With DFT-PBEsol, we obtain for YAlO3 (Pmc21) (remark: doubtful) a harmonic average of the effective mass of holes over crystal directions of 0.946 mₑ.